According to PET-OMat-S (machine-learned potential), CsI₆RbSn (space group P4₂/mmc) has an enthalpy of formation of -1.0 eV/atom.
According to r²SCAN, magnesium dicarbide (space group P4₂/mnm) (+0.8% biaxial strain parallel to (001)) has a median of the energy distribution of optical transitions of 7.110 eV, a strain energy per atom of 1.088 meV atom⁻¹ and a half-trace of the in-plane stress tensor (compression negative) of 1.753 GPa.
At the r²SCAN level, FeMnO₃ (space group P2₁/m) (at 12 GPa) shows a net magnetization of 1.4 μ_B/atom.
According to HSE06, LiCoN (space group Pmn21) (+3% biaxial strain in the (010) plane) has an electronic density of states near the Fermi level (within about 0.2 eV) of 0.307 states/eV per atom.
According to r²SCAN, Co₄GeSiY₂ (space group Amm2) (spin-unpolarized) has a calculated VBM–CBM gap of 0.0 eV.
At the PBEsol level, As₄CaMg₅ (space group P3̄m1) (+1% biaxial strain parallel to (0001)) shows a cell volume per atom of 22 A^3/atom.
According to r²SCAN, AgFePd₃ (space group Cmcm) has a density of 10.76 g/cm3, a mean nearest-neighbour (NN) spacing of 2.704 Å, a length of lattice vector a of 4.008 Å, a unit cell dimension b of 18.68 Å, a length of lattice vector c of 3.985 Å and an average nearest-neighbor distance at the 12-coordinate Ag site of 2.754 Å.
At the rev-vdW-DF2 level, TaW3SSe7 (space group P3m1) shows a cell volume per atom of 21 A^3/atom.